Computed values

Ba2Al (I4/mmm), neutral Al vacancy, 27-atom cell, Al-rich by r2SCAN+SOC (remark: doubtful) => formation energy 0.43 eV
YPt₂Ga, (101̄0)-oriented film, about 11 Å thick (on the ordered crystal's own axes), with Au for the outermost Pt by DFT-r2SCAN => density of states within about 0.2 eV of the Fermi level 0.511 states/eV per atom
hcp nickel (P6₃/mmc) by vdW-DF2 => net magnetic moment 0.65 μB/atom; vs experiment: Ni (Fm-3m): saturation moment per atom = 0.616 μB (near 0 K)
YMn₄Si₂ (Cmmm) by DFT-r2SCAN => volume 13.7 Å³/atom